{"compound": "CuAmBr6", "space_group": "C2/m", "method": "r2SCAN+U+rVV10", "absolute local spin moment on Cu including SOC [μ_B]": 0.47, "absolute local spin moment on Am including SOC [μ_B]": 5.19, "absolute local spin moment on Br including SOC [μ_B]": 0.14, "total spin moment M_spin with spin–orbit coupling (SOC) [μB per formula unit]": 3.91}